Simulation summary

polar orthorhombic HfO2 in No. 29, vacancy-Zr pair (V_O–Zr_Hf), charge -1, spin 1/2, on the O site with 4 Hf at a mean 2.18 Å, about C1 symmetry, nucleus: Zr with 6 O at 2.10 to 2.42 Å, part of the defect and with the most spin by r2SCAN on HSE06 geometries (remark: hardly checked against measurements for such a metal; much of the isotropic part may be the PAW potential's error; the isotropic part is numerically unsure by about 3 MHz; the electron may be partly the host's own; the orbital term is left out, and may be large; the isotropic part lacks core polarization; in a test radical the isotropic part was over 25% off the all-electron value) => ⁹¹Zr Fermi contact term A_iso 33.4 MHz
amorphous In2O3, In atom (bonded to 6 O; 2.30 Å from the defect) at an O vacancy (charge 0; the missing O was bonded to 4 In; nearest metals In at 1.7 Å, In at 2.0 Å, In at 2.3 Å, In at 2.7 Å and In at 3.4 Å) by r2SCAN (remark: such values missed their lab check, which had only other elements; a learned potential made the glass; the sign means little, as η is near 1) => C_Q(¹¹⁵In) 196 MHz, EFG asymmetry parameter η 0.92
fragmentation of cyclo[CH(SiI3)CHCHCHCH] into cyclopentadienyl and SiI3 (all species adsorbed) on the Si-terminated (10-11) plane of MoSi2 in its hexagonal phase by harmonic transition-state theory on RPBE//rev-vdW-DF2 (remark: the surface itself rearranges; an adsorbate has partly split) => 300 °C reverse rate constant per site at unit coverages, log10(k/s⁻¹) 2.0
SiH3(NMe2) adsorbed on bare diamond(100), with symmetric dimers (2×1), coverage 0.99 per nm², intact by HSE06-D3//r2SCAN+rVV10 (remark: the same calculation in r2SCAN+rVV10 missed its lab check; at best metastable, as a reacted form is lower in r2SCAN+rVV10) => adsorption energy E_ads (negative = exothermic) -0.50 eV
amorphous indium-gallium oxide (1:5 In:Ga), O atom (bonded to 1 In and 2 Ga at 1.84 to 2.33 Å), defect-free, quenched sample 3 by r2SCAN (remark: such values missed their lab check; a learned potential made the glass) => ¹⁷O C_Q 5.43 MHz, EFG asymmetry parameter η 0.30
gaseous NbI5, name: niobium pentaiodide by G0W0@ωB97X-D3(BJ)//ωB97X-D3(BJ) (remark: not checked against measurements) => BE of occupied level 7 (levels counted from the highest, degeneracies grouped) 11.7 eV, BE of occupied level 8 (levels counted from the highest, degeneracies grouped) 11.9 eV, BE of occupied level 9 (levels counted from the highest, degeneracies grouped) 12.3 eV, BE of occupied level 10 (levels counted from the highest, degeneracies grouped) 20.7 eV, BE of occupied level 11 (levels counted from the highest, degeneracies grouped) 21.1 eV, BE of occupied level 12 (levels counted from the highest, degeneracies grouped) 21.6 eV
corundum (Al2O3), H-Ga pair (H_i–Ga_Al), charge 0, spin 1/2, about C3 symmetry, nucleus: Al with 6 O at 1.85 to 1.98 Å, 3.67 Å from the atom with the most spin, mean of 3 alike, the higher in isotropic coupling's size of 2 such by HSE06 (remark: this charge is never the stable one; the isotropic part lacks core polarization) => smallest-magnitude principal component of A(²⁷Al) 4.13 MHz, principal ²⁷Al hyperfine coupling of second-largest magnitude 4.31 MHz, ²⁷Al principal hyperfine constant A_ii (largest in magnitude) 6.19 MHz
diamond-cubic Ge in Fd-3m, N on Ge's site next to a vacancy of Ge, at the measured lattice, charge 0, spin 1/2, about Cs symmetry, nucleus: Ge with 4 Ge at 2.45 to 2.46 Å, 4.13 Å from the atom with the most spin by r2SCAN on HSE06 geometries (remark: probably depends on the cell's size; sensitive to the k-mesh; rough, as it's sensitive to the k-mesh; the isotropic part lacks core polarization) => isotropic hyperfine coupling A_iso of the ⁷³Ge nucleus -7.23 MHz, ⁷³Ge axial hyperfine parameter b (defined by A∥ = a + 2b) -2.26 MHz
hydroxylated rutile SnO2(110), with 4.7 terminal OH and 4.7 bridging OH per nm², In atom (in CH4InO; bonded to O and C, and to 2 O of the surface) of the adsorbed product of the step O-InMe2* + H2O → O-InMe(OH)* + CH4 (earlier: InMe3 binds at O-H and loses Me as CH4), coverage 0.78 per nm² by r2SCAN ΔSCF on r2SCAN+rVV10 geometries (remark: not checked against measurements; the product may have lower forms) => BE(In 3d5/2) − BE(In 3d5/2, In bonded to 3 C in gaseous InMe3) 0.15 eV, initial-state In 3d5/2 CLS referenced to In bonded to 3 C in InMe3 vapor 1.09 eV, final-state part of the In 3d5/2 CLS vs. In bonded to 3 C in gas-phase trimethylindium -0.94 eV
SiHCl3 on unpassivated AlN(10-10), coverage 1.08 per nm², intact by HSE06-D3//r2SCAN+rVV10 (remark: not checked against measurements; partly dissociated, with a bond stretched by over 18%; at best metastable, as a reacted form is lower in r2SCAN+rVV10) => adsorption energy E_ads (negative = exothermic) -3.35 eV
MFM capacitor at V = 0 (film: Pca21 HfO2 (001), both electrodes: TiN (111) with Ti termination), 8 cation planes thick, rock-salt TiN strained to fit the film, abrupt single-domain model, polarization counted from cubic fluorite, with 1/2 O removed and 1/2 N added for each outermost cation at its top interface, at the bottom electrode by TASK on r2SCAN+rVV10 geometries (remark: the same calculation in r2SCAN+rVV10 missed its lab check; a band edge is near the Fermi level in r2SCAN+rVV10, so carriers may spill into the film; electrons in the film probably pin an interface's barrier; includes any change in the interface's bonding) => Φ_n(P away from electrode) − Φ_n(P toward electrode) -0.27 eV
gas-phase silylation reaction ZrCl4 + Si2Cl6 → Zr(SiCl3)Cl3 + SiCl4 by PW6B95-D3(BJ)//ωB97X-D3(BJ) (remark: not checked against measurements) => ΔH‡ (298 K, singlet path, vs. separated reactants) 152.4 kJ mol⁻¹
gaseous IrH2F2, name: difluorodihydridoiridium by binary-encounter-Bethe (BEB) theory on G0W0 levels//ωB97X-D3(BJ) (remark: not checked against measurements) => total ionisation cross section σ_ion for 70 eV electrons 9.04 Å², total ionisation cross section σ_ion for 100 eV electrons 9.23 Å², total ionisation cross section σ_ion for 200 eV electrons 7.96 Å², total ionisation cross section σ_ion for 500 eV electrons 5.03 Å², total ionisation cross section σ_ion for 1000 eV electrons 3.15 Å²
Gd- and F-doped o-HfO2 (Pca2₁), Gd on 12.5% of cation sites and F on 6.25% of anion sites, stress-free, one quasi-random Hf28Gd4O60F4 cell, uniform polarization reversal with oxygen crossing the cation planes, through Pbcm by r2SCAN+rVV10 => average relative displacement of anions and cations on polarization reversal 0.714 Å, effective charge of an anion over its travel -1.89 e
α-cristobalite SiO2(101) with 4.9 single silanols per nm², after adding 2.5 HCl per nm², one impact of a neutral 25 eV Ar atom, incident along the normal, on a line that passes 1.64 Å from O 0.3 Å below the top and 1.97 Å from H at the top, slab at 0 K by r2SCAN molecular dynamics (remark: not checked against measurements; one trajectory, not a mean) => polar emission angle of reflected argon, measured from the target normal 50 °, Ar scattering angle on reflection (0 = undeflected) 130 °
RhSi (rhodium silicide) in No. 198, free-standing [100] NW (diameter 1.69 nm), 82 atoms per repeat, as Rh41Si41, 300 K, current along the wire by r2SCAN (remark: not checked against measurements; partly reconstructed from the ideal cut) => ballistic conductance at -0.2 eV relative to the Fermi level 3.83 G₀, ballistic conductance at -0.1 eV relative to the Fermi level 3.06 G₀, ballistic conductance at +0.1 eV relative to the Fermi level 2.62 G₀, ballistic conductance at +0.2 eV relative to the Fermi level 3.02 G₀
InAlP2 in P-4m2, Si on P's site by HSE06 (remark: not checked against measurements) => trap level E_t − E_v (0/−1) 0.63 eV, trap depth E_c − E_t (0/−1) 1.64 eV
CCC(a) → C2(a) + C(a), CoSi2(110), Co/Si termination by harmonic transition-state theory on RPBE//rev-vdW-DF2 => log10 of the rate constant of the forward reaction in s⁻¹ at 200 °C -6.8, log10 of the rate constant of the forward reaction in s⁻¹ at 300 °C -3.4, log10 of the rate constant of the forward reaction in s⁻¹ at 400 °C -0.9, 300 °C reverse rate constant per site at unit coverages, log10(k/s⁻¹) 0.7
Co interstitial in a-Y2O3, charge 0, mean over cells by PBEsol on r2SCAN geometries (remark: not checked against measurements; a learned potential made the glass; an electronic state is unsure) => effective migration barrier over 10 Å, measured from the lowest site 2.04 eV
single F-for-O substitution in an amorphous oxide with cation composition In:Ga:Zn = 2:2:1, at an O site originally bonded to Zn at 1.98 Å, Zn at 1.99 Å, In at 2.13 Å, In at 2.33 Å by HSE06 (remark: a learned potential made the glass; not checked against measurements; one site in one model; includes a lasting rearrangement of the glass) => trap depth E_c − E_t (+1/−1) -0.26 eV
conversion of adsorbed HCOOH to adsorbed COOH plus adsorbed hydrogen on Rh(111) covered beforehand by 1.3 hfac per nm², 1.57 nm² cell, hfac: hexafluoroacetylacetonate by rev-vdW-DF2 (remark: not checked against measurements) => reaction energy E_rxn, non-interacting separate adsorbates -0.62 eV
4H-SiC(0001):H, one H atom per outermost Si, reaction Si-H* + ZnEt2 → Si-ZnEt* + C2H6 (ligand exchange on a hydrogen-ended surface), 0.98 nm² cell by transition-state theory on r2SCAN+rVV10 (remark: not checked against measurements; on the hexagonally stacked one of this polytype's two terraces) => decadic logarithm of the unimolecular rate constant (s⁻¹) for reaction of the adsorbed complex at 300 °C -1.3, decadic logarithm of the unimolecular rate constant (s⁻¹) for reaction of the adsorbed complex at 400 °C 0.8
splitting of the Si–Si linkage of SiF3-SiF3 (a cluster representing silicon) by HF dissolved in water, 3 further explicit waters, etchant at 1 mol/L, associative path by LC-ωPBE-D3(BJ)/SMD//B3LYP-D4 (remark: this method missed its lab check; in ωB97M-V/SMD it lies below a neighboring minimum, so is no barrier from that side) => free energy of the third transition state (Si–O bond forming, hydrogen transfer) with respect to the isolated reactants at 25 °C 29.4 kJ mol⁻¹
amorphous oxide with a metal composition of In:Ga:Zn = 1:2:1, Ga atom (with a share of the trapped electrons; neighbours O at 1.89, 1.94 and 1.95 Å; nearest metal In at 2.81 Å; 1.81 Å from the defect) at an O vacancy with one H 3.9 Å away (charge -1; as H on metal; the missing O was bonded to 1 In, 2 Ga and 1 Zn; the metals nearest to the vacant site are Ga at 1.8 Å, In at 2.0 Å, In at 2.2 Å, Zn at 2.5 Å and In at 3.2 Å) by LAK ΔSCF on r2SCAN geometries (remark: not checked against measurements; a learned potential made the glass; the structure isn't a minimum in HSE06; metals trap two of the electrons, and in HSE06 such forms are almost never as stable as charge +1; without the cell's charged background, about 0.2 eV higher per unit of positive charge) => ΔE_B(Ga 2p) with respect to the pristine-film Ga average -0.83 eV
amorphous Ga-Zn oxide (Ga:Zn = 2:1), O atom (bonded to 2 Ga and 1 Zn; 3.73 Å from the defect) at an O vacancy holding one H (charge +1; as H on metal; the missing O was bonded to 2 Ga and 1 Zn; nearest metals Ga at 2.1 Å, Zn at 2.4 Å, Ga at 2.5 Å, Ga at 2.6 Å and Zn at 3.2 Å) by r2SCAN (remark: not checked against measurements; a learned potential made the glass; without the cell's charged background, about 0.2 eV higher per unit of positive charge; with the core hole its sign may differ) => initial-state oxygen 1s core-electron binding energy minus its mean value in the film without defects -0.52 eV, initial-state ΔBE(O 1s) vs. the same atom without the defect 0.10 eV
amorphous InGaZnO4, O atom (bonded to 1 In, 2 Ga and 1 Zn; 3.58 Å from the defect) at an O vacancy (charge +2; the missing O was bonded to 2 Ga and 1 Zn; nearest metals Zn at 2.1 Å, Ga at 2.4 Å, Zn at 2.9 Å, Ga at 2.9 Å and In at 3.1 Å) by r2SCAN (remark: such values missed their lab check; a learned potential made the glass) => ¹⁷O C_Q -2.08 MHz, EFG asymmetry parameter η 0.40
the aqueous cleavage of the Si-Si bond of SiH3-SiH3 (a cluster model of silicon) by OH⁻, 2 further explicit waters, etchant at 1 mol/L, associative path by LC-ωPBE-D3(BJ)/SMD//B3LYP-D4 (remark: this method missed its lab check) => maximum Gibbs energy rise from the reactants or any minimum to a later transition state at 25 °C 42.1 kJ mol⁻¹, log10 of the Eyring rate constant per bond (s⁻¹) at 25 °C and 1 M etchant 5.4
Si(100)-p(2×2) (clean, buckled dimers), band of the antisymmetric N-C stretch of CH3 bonded to N (mixed with the rock of CH3 bonded to N; the 2nd highest in wavenumber of 3 such; one mode per cell) at the reacting site after the step HfCp(NMe2)3 → Hf(C5H5)(NMe2)2* + NMe2*, 1.2 nm² cell by PBEsol (remark: the product may have lower forms) => mean length of the bonds involved in the stretch 1.447 Å
Co substituting for Ir at the Σ3 (111)[1-10] symmetric tilt grain boundary in IrAl with the CsCl structure, one solute atom per 0.62 nm² by r2SCAN (remark: not checked against measurements) => solute binding energy at the most stable site relative to a substitutional site in bulk IrAl, negative if bound 0.35 eV
bare TiN(100), surface N atom (bonded to 5 Ti, and to Mo of the adsorbate; level with the adsorbate-free surface's top heavy atom) beside intact adsorbed MoOCl4, coverage 0.86 per nm² by r2SCAN on r2SCAN+rVV10 geometries (remark: partly dissociated, with a bond stretched by over 18%; may be in another magnetic state) => Q_Bader of N (ground state) -1.78 e
ferroelectric Pca2_1 ZrO2(111) film sandwiched between Ru(0001) electrodes under short-circuit conditions, 6 cation planes thick, hcp Ru strained to fit the film, abrupt single-domain model, polarization counted from cubic fluorite, with 1 O removed for each outermost cation at its top interface, polarized toward the top interface, at the interface that the polarization points toward by r2SCAN+rVV10 (remark: not checked against measurements) => area-normalised count of contacts from film zirconium to electrode ruthenium 39.4 per nm², length of the shortest contact between zirconium in the film and ruthenium in the electrode 2.56 Å, average Zr(film)–Ru(electrode) bond length 3.12 Å
reaction Ir(cod)(Cp)* → Ir(cod)* + (Cp)* on Ir(111) precovered with 5.6 NH per nm², 1.61 nm² cell, cod: 1,5-cyclooctadiene by RPBE//rev-vdW-DF2 (remark: the layer has a lower arrangement that the search missed; the search may have missed a lower arrangement of the layer; the saddle is mainly another motion than the bond's breaking) => transition-state energy relative to the gas-phase reactant 2.84 eV